[r2SCAN+D3(BJ)] Nb2CSe2 (space group R-3m): heat of formation = -0.93 eV atom⁻¹
[HSE06] LaNbO4 (space group #88): heat of formation = -3.34 eV atom⁻¹
[PET-MAD-S 1.6 (machine-learned potential)] ZnGa2Po4 (space group #40): heat of formation = -0.25 eV atom⁻¹
[HSE06] PbBe3S3Se (space group #25): heat of formation = -0.77 eV atom⁻¹
[OFR2] MnCo2PdNi4 (space group #47) (remark: doubtful: it includes the strain energy of another functional's geometry): heat of formation = 0.01 eV atom⁻¹
[PBEsol] BaCuSi2 (space group Cmcm): heat of formation = -0.33 eV atom⁻¹
[LAK] Mo2NiCuAl6 (space group #38) (remark: doubtful: it includes the strain energy of another functional's geometry): heat of formation = -0.20 eV atom⁻¹
[MACE-MPA-0 (machine-learned potential)] DyLuNi2Ga4 (space group #38) (remark: not the ground state): heat of formation = -0.66 eV atom⁻¹
[PBEsol] Ca2NiAu3Ga4 (space group #115): heat of formation = -0.54 eV atom⁻¹
[r2SCAN] SrPt2As (space group #122): heat of formation = -0.79 eV atom⁻¹
[PBEsol] Re3HfS4Te4 (space group #160): heat of formation = -0.56 eV atom⁻¹
[rVV10] C20H8S2 (space group P21/c): heat of formation = -0.04 eV atom⁻¹
[r2SCAN] CuFe2IO6 (space group #146) (remark: not the ground state): heat of formation = -0.85 eV atom⁻¹
[PBEsol] TiCr2Pd9 (space group #123): heat of formation = -0.27 eV atom⁻¹
[HSE06] Pb3HgSe4 (space group #123) (remark: doubtful: it includes the strain energy of another functional's geometry): heat of formation = -0.46 eV atom⁻¹
[LDA] Ba2Au4Zn3Ga (space group P-4m2) (remark: doubtful: it includes the strain energy of another functional's geometry): heat of formation = -0.49 eV atom⁻¹
[PBEsol] KDyTe2 (space group #166): heat of formation = -1.36 eV atom⁻¹
[PBEsol] BaLi2GeS4 (space group P-421m): heat of formation = -0.94 eV atom⁻¹
[HSE06] Ni2CuIn4 (space group #166): heat of formation = -0.08 eV atom⁻¹
[PBEsol] AlGaNAs (space group Pmm2), Pmm2 order with 22% unlike pairs: heat of formation = -0.38 eV atom⁻¹
[optB88-vdW] SnSiC2 (space group #25) (remark: doubtful: it includes the strain energy of another functional's geometry): heat of formation = 0.75 eV atom⁻¹
[r2SCAN] Pb3SnCd2Te6 (space group #164), P-3m1-type order, 17% pairs of dissimilar atoms: heat of formation = -0.43 eV atom⁻¹
[r2SCAN+D3(BJ)] Ca2Ir4InGe3 (space group #115): heat of formation = -0.63 eV atom⁻¹
[LDA] Au2ZnGeS2Se2 (space group #42) (remark: doubtful: it includes the strain energy of another functional's geometry): heat of formation = -0.20 eV atom⁻¹
[TM] LiMgAsO4 (space group #82): heat of formation = -2.01 eV atom⁻¹
[HSE06] Pb5Bi2O2 (space group #123) (remark: doubtful: it includes the strain energy of another functional's geometry): heat of formation = -0.33 eV atom⁻¹
[rVV10] C8H7SbTe2 (space group #4): heat of formation = 0.22 eV atom⁻¹
[SevenNet-0 (machine-learned potential)] CuAlS2 (space group #31): heat of formation = -0.73 eV atom⁻¹
[r2SCAN] Co6CdCu2Si3 (space group Cmmm) (remark: doubtful: a missing or small moment may come from starting with too little spin, or none): heat of formation = -0.09 eV atom⁻¹
[r2SCAN] MgErIr4 (space group #216): heat of formation = -0.66 eV atom⁻¹
[SevenNet-0+D3(BJ) (machine-learned potential)] Sr3NbN3 (space group #63): heat of formation = -0.97 eV atom⁻¹
[PBEsol] Ga2SbAs (space group P-6m2): heat of formation = -0.01 eV atom⁻¹